Task: estimate the r2SCAN molecular dynamics result for the recoil ejection of ZnCl from the surface of reconstructed amorphous InGaZnO4 with OH, then OH replaced by Cl at 6.9 per nm² (kick along the outward normal to the group ZnCl as a whole with ligands that it shared with its neighbours, which has 3 Zn-O, 1 Zn-Cl and 2 Cl-Zn bonds to the surface and whose Zn lies 1.70 Å below the highest atom, 1.16 nm² cell at 0 K, one trajectory after a recoil of 13.2 eV) (remark: a learned potential made the glass).
Answer: kinetic energy of the ZnCl centre-of-mass motion normal to the surface after 87.88 fs 4.99 eV, kinetic energy of the ZnCl centre-of-mass motion normal to the surface after 104.1 fs 3.94 eV, kinetic energy of the ZnCl centre-of-mass motion normal to the surface after 122.69 fs 2.98 eV, kinetic energy of the ZnCl centre-of-mass motion normal to the surface after 147.45 fs 2.04 eV, kinetic energy of the ZnCl centre-of-mass motion normal to the surface after 174.27 fs 1.34 eV and kinetic energy of the ZnCl centre-of-mass motion normal to the surface after 208.25 fs 1.07 eV